Computed values

According to DFT (r2SCAN), the La_Hf–La_Hf complex in monoclinic HfO2 in P2_1/c has a binding energy (positive if they attract) (La_Hf(-1) + La_Hf(-1) → La_Hf–La_Hf(-2)) of -0.05 eV.